Q: What does GGA-PBEsol give for copper at the rhodium position (Cu(Rh)) (site 1 of 2) in Rh3Co13 in P-6m2, #187 (1/9 substitution)?
A: The substitution energy is 0.2 eV.

Q: What does SevenNet-l3i5 (machine-learned potential) give for vanadium at the tantalum position in Ti2TaSi6 in C222, #21 (1/4 substitution)?
A: The substitution energy is 0.2 eV.

Task: estimate the rVV10 result for cadmium at the bismuth position (Cd(Bi)) (site 2 of 2) in GeBi4Te7 in P-3m1, #164 (1/12 substitution).
Answer: substitution energy 0.5 eV

Q: What does r2SCAN+rVV10 give for gallium at the nickel position (Ga(Ni)) in Cu3Au-type MnNi3 (1/24 substitution)?
A: The substitution energy is -0.7 eV.

Q: What does HSE give for zinc at the aluminum position (Zn(Al)) in Ta2MoAlN2 in P4/nmm, #129 (1/8 substitution) (remark: doubtful)?
A: The substitution energy is 0.2 eV.

Q: What does GGA-PBEsol give for gallium at the germanium position (Ga(Ge)) in Ag2HgGeSSe3 in Cm, #8 (1/4 substitution)?
A: The substitution energy is -0.4 eV.

Task: estimate the TM result for hafnium at the titanium position (Hf(Ti)) in Ti2WAl in Fm-3m, #225 (1/16 substitution) (remark: doubtful: it includes the strain energy of another functional's geometry).
Answer: substitution energy 0.4 eV

Task: estimate the MACE-MPA-0 (machine-learned potential) result for zinc at the aluminum position (Zn(Al)) (12-fold site) in NpAl4 in C2/c, #15 (1/24 substitution) (remark: not the ground state).
Answer: substitution energy 0.3 eV

Task: estimate the DFT-LDA result for iron at the cobalt position (Fe(Co)) in Co4PdSe8 in I-4m2, #119 (1/8 substitution) (remark: doubtful: it includes the strain energy of another functional's geometry).
Answer: substitution energy 0.2 eV

Task: estimate the vdW-DF-cx result for carbon at the nitrogen position (C(N)) in Sc3N2 in R-3m, #166 (1/14 substitution) (remark: doubtful: it includes the strain energy of another functional's geometry).
Answer: substitution energy 3.2 eV

Q: What does GGA-PBEsol give for P substituting for N in LaVN2 in P31 (1 in 18)?
A: The substitution energy is 1.9 eV.

Task: estimate the BLYP+D3 result for Te substituting for S (next to 1 Sb) in a sheet of SbS2 (1 in 20) (remark: doubtful: it includes the strain energy of another functional's geometry).
Answer: substitution energy 0.8 eV